| Crystal | Space group | Case | Theory | Remark | Result | observed |
|---|---|---|---|---|---|---|
| InAg$_8$ (100) | I4/mmm | 8.7 Å slab | DFT-r2SCAN | - | surface energy per unit area 1.0 J m⁻² | - |
| molybdenum | - | (001)-oriented film, ca. 8 Å thick, outermost molybdenum exchanged for niobium | DFT-PBEsol | - | work function Φ 3.9 eV | - |
| Ni$_2$SrGe$_2$ | I4/mmm | - | HISS | - | computed electronic band gap 0.0 eV | band gap 0 eV (ThCr2Si2 type, a metal, no gap) |
| RuFe$_5$Ti$_3$Si$_3$ | Imm2 | - | DFT-r2SCAN | doubtful | average electron effective mass 2.09 m0 | - |